DFT results

rev-vdW-DF2 run on trigonal ZnGeSe2 in P3m1 (remark: without LO-TO splitting) finished: highest phonon wavenumber at q = 0 (without LO–TO splitting) = 217 1/cm
DFT-r2SCAN run on tetragonal CaCuN in P4_2/mmc (remark: without LO-TO splitting) finished: highest phonon wavenumber at q = 0 (without LO–TO splitting) = 736 1/cm
DFT-PBEsol run on monoclinic Li2HgSiSSe3 in Cm (remark: without LO-TO splitting) finished: highest phonon wavenumber at q = 0 (without LO–TO splitting) = 490 1/cm
DFT-PBEsol run on rhombohedral Na2SnTeO6 in R3, +2% uniaxial deformation along [0001], cell otherwise fixed (remark: without LO-TO splitting) finished: highest phonon wavenumber at q = 0 (without LO–TO splitting) = 646 1/cm
SevenNet-0 (machine-learned potential) run on CsCl-type RhIn in Pm-3m, -3% biaxial strain parallel to (001), zero out-of-plane strain (remark: without LO-TO splitting) finished: highest phonon wavenumber at q = 0 (without LO–TO splitting) = 182 1/cm
DFT-HSE06 run on tetragonal Ba3Mg2Zn in P4/mmm (remark: without LO-TO splitting) finished: highest phonon wavenumber at q = 0 (without LO–TO splitting) = 149 1/cm
DFT-PBEsol run on MoRh6Sn in P4/mmm (remark: without LO-TO splitting) finished: highest phonon wavenumber at q = 0 (without LO–TO splitting) = 243 1/cm
DFT-HSE06 run on cubic SrCaAg2 in Fm-3m (remark: without LO-TO splitting) finished: highest phonon wavenumber at q = 0 (without LO–TO splitting) = 156 1/cm
MACE-MPA-0 (machine-learned potential) run on cubic MgTaZn2 in Fm-3m (remark: without LO-TO splitting) finished: highest phonon wavenumber at q = 0 (without LO–TO splitting) = 275 1/cm
DFT-r2SCAN run on tetragonal Hg5Cu in P4/mmm (remark: without LO-TO splitting) finished: highest phonon wavenumber at q = 0 (without LO–TO splitting) = 121 1/cm
DFT-HSE06 run on Ru3Ge2 in P-3m1 (remark: without LO-TO splitting) finished: highest phonon wavenumber at q = 0 (without LO–TO splitting) = 260 1/cm
DFT-r2SCAN run on rhombohedral Al5P3BiSb in R3m, applied [1-100]–[0001] shear of +5.4% (remark: without LO-TO splitting) finished: highest phonon wavenumber at q = 0 (without LO–TO splitting) = 442 1/cm